DFT results

Mn6Fe6CoNi2 [Cm]; MACE-MPA-0 (machine-learned potential); Hill-averaged shear modulus G_H 75.25 GPa; Young's modulus (Voigt–Reuss–Hill average) 188.7 GPa; highest Γ-point phonon frequency of the simulation cell 230.5 1/cm; formation energy referenced to the R3m phases of Mn₂Fe₂Ni and Mn₂Fe₂Co 4.991 meV/atom; Hill-averaged Poisson ratio 0.254; v_L (polycrystal) 5.177 km/s